When Co2 Mo3 Ni1 Si3 [P3m1] is calculated with DFT (PBEsol), the volume is 14 Å^3/atom.

We ran r2SCAN meta-GGA on As1 Hf1 Mg1 Pt2 Sb1 [Fdd2] and found that its volume is 20 Å^3/atom.

When Sc6IrCo5 [Cmmm] is calculated with DFT (PBEsol), the volume is 15 Å^3/atom.

We ran SevenNet-0 (machine-learned potential) on Cd2 Mg1 S2 Te1 [Cm] and found that its volume is 28 Å^3/atom.

We ran r2SCAN meta-GGA on Al1 Na1 Se2 [C2/c] and found that its volume is 25 Å^3/atom.

We ran HISS on Au3 Ba1 In3 [Pmmn] and found that its volume is 24 Å^3/atom.

When Ag2 As1 Cs3 K1 Sb1 [Pm] is calculated with DFT (PBEsol), the volume is 36 Å^3/atom.

When Rb2MgClBr3 [Immm] is calculated with PET-OMAD-S (machine-learned potential), the volume is 32 Å^3/atom.